First-principles data

formula; symmetry; theory; remark; result
MgAl₁₀O₁₆; R3m, no. 160; Boltzmann equation in r2SCAN; -; "Wigner coherence term as a fraction of the total lattice thermal conductivity at 300 K (r2SCAN, Boltzmann transport) 6.02 %; ratio of maximum to minimum directional lattice thermal conductivity at 300 K from the Boltzmann transport equation with the r2SCAN functional 1.03; 300 K lattice thermal conductivity (LTC) in the lowest-κ direction from r2SCAN Boltzmann transport calculations 25.18 W/(m·K); ⟨Γ/ω⟩ (phonon BTE, r2SCAN, 300 K) 0.81 %; orientationally averaged κ_lat at 300 K from r2SCAN 25.8 W/(m·K)"
Tl₂Pt₃Sb₂O₁₂(2 0 3̄) surface; C2/m, no. 12; r2SCAN+rVV10; may be polar; E_surf 1.13 J/m²